Computed values

r2SCAN+rVV10 run on Cu2Pt2Ti (I4/mmm) finished: average DOS within approximately ±0.2 eV of the Fermi level = 0.592 states/eV per atom